compound; space group; case; functional; remark; lattice thermal conductivity reduction at room temperature [%]; excess thermal resistivity at room temperature [m K/kW]
3C-SiC; F-43m; Ca_{Si} defect, charge +1, 3 unpaired electrons, no free-carrier scattering, 1e20 defects/cm³; PBEsol (partly with r2SCAN force constants) + T-matrix and Boltzmann transport; "the same calculation in r2SCAN missed its lab check on dopants that give free carriers; the defect's scattering is probably a little low; leaves out scattering by the defect's spin or reorientation; may not be converged in the phonon mesh; from a small supercell, whose images affect the defect strongly"; 63; 3.6
C; Fd-3m; Li_{i} defect, charge +1, no free-carrier scattering, 1e20 defects/cm³; PBEsol (partly with r2SCAN force constants) + T-matrix and Boltzmann transport; "the same calculation in r2SCAN missed its lab check on dopants that give free carriers; from a small supercell, whose images affect the defect strongly"; 43; 0.32